Simulation summary

HSE06 on r²SCAN geometries predicts that an O atom (bonded to 4 Ga; 3.91 Å from the defect) at interstitial H (charge -1; as H on metal; nearest metals In at 1.9 Å, In at 2.0 Å, Zn at 2.8 Å, In at 2.9 Å and Ga at 3.2 Å) in amorphous indium gallium zinc oxide with an atomic ratio of In:Ga:Zn = 1:4:1 (remark: such values missed their lab check; a learned potential made the glass; usually not the lowest form at this charge) has an oxygen-17 quadrupolar coupling C_Q of 4.26 MHz.
optB88-vdW//r²SCAN+rVV10 predicts that the reaction [C4H12NSi]H* + MoCl5 → [C4H12NSi]MoCl4* + HCl at a full inhibitor layer of bis(dimethylamino)dimethylsilane (bound by SiMe2(NMe2)2 + 2 H* → SiC4H13N* + C2H7N; 2.0 per nm²) on amorphous WO$_3$ with an OH density of 4.1 nm⁻², as a model of native W oxide (A = 1.46 nm² per cell) (remark: not checked against measurements; one patch of a glass that a learned potential made; other bonds change too; the reference layer relaxed to a lower form) has an energy of the transition state with respect to the separated reactants of -0.40 eV and a barrier height measured from the adsorbed state of 0.44 eV.
rev-vdW-DF2 gives the band of the antisymmetric Ge-H stretch of GeH3 bonded to Ge (one mode per cell) at the reacting site before the step GeH3* → GeH* + H2(g) (at two bonded surface atoms (Ge-GeH3 and Ge-H)) on (110)-oriented silicon with hydrogen surface termination outside the reaction site (in-plane cell area of 1.3 nm²) an average interatomic distance in the bonds that stretch of 1.544 angstrom.
hybrid DFT (HSE06) gives Ni adsorbed on free-standing single-layer GaSe (remark: the defect holds the carrier little better than the perfect sheet does; the same atoms are lower as another defect; such values missed their lab check) a trap level E$_t$ − E$_v$ (−/2−) of 3.51 eV, a trap depth E$_c$ − E$_t$ (−/2−) of -0.66 eV and a vacuum-aligned ε(-1/-2) of -2.80 eV.